Simulation summary

Within optB86b-vdW, Mg₂MnRuAl₂ intermetallic (space group Cmmm) (remark: doubtful: it includes the strain energy of another functional's geometry) is found to have a mixing energy relative to MgRuAl and MgMnAl in the Pmmm structure of -14.94 meV/atom.